Simulation summary

Q: What does GGA-PBEsol give for Al$_4$NP$_2$Sb (space group Ima2)?
A: The theoretical bandgap is 0.00 eV.